rev-vdW-DF2 gives SiH3Cl* → SiH2Cl* + H* over Si-terminated TaSi2(10-12) in the presence of 3.9 N(CH3)2 per nm² (1.53 nm² cell) (remark: this method missed its lab check on clean surfaces' barriers; a pose with a barely broken bond is lower; an adsorbed state may be short-lived; the saddle has no imaginary mode on a rigid slab; the layer rearranges into a higher form than its reference, and a lower one may exist) an activation energy from the adsorbed reactant of 0.13 eV.
rev-vdW-DF2 gives a parallel bilayer of CdI2-type CaBr2 in AbC BcA stacking (sites lettered from the bottom, anions in capitals) (remark: not checked against measurements; sensitive to the choice of valence shells) a ΔE relative to AbC AbC stacking of -0.54 meV per unit cell and an interlayer distance between facing atomic planes of 3.155 Å.
r2SCAN on r2SCAN+rVV10 geometries gives the reaction La-O + NH3 → La-NH2 + H-O of one molecule with one La-O bond in La2Si2O7 in non-crystalline form (at one 2.16 Å bond picked for a low transition state and for a low product, with the attacked La bonded to 6 O, and the leaving O to 3 La at angles of 127° and 138° to the bond) (remark: barely checked against measurements; a learned potential made the glass; probably about 0.2 eV too low, to judge by coupled cluster on molecules; the search is unsure in glasses with a metal; the attacked bond doesn't fully break) an E(TS) − E(free molecule) − E(empty glass) of 0.22 eV and an Ea (from the molecule's lowest state next to the bond) of 1.07 eV.
r2SCAN+rVV10 predicts that the reaction TiCl4 → TiCl3* + Cl* (dissociative adsorption) on unpassivated TiN(100) surface (1.16 nm² cell) (remark: not checked against measurements) has an adsorption energy prior to reaction, negative for binding of -4.39 eV.